Sn2GeSeTe2(11-20) surface in P3m1, trigonal, 4.3 Å film / PBEsol / valence band maximum below the vacuum level: 4.67 eV
SnCs2Br2I4(101) surface in I4/mmm, tetragonal, 6.8 Å film / HSE06@PBE / valence band maximum below the vacuum level: 6.36 eV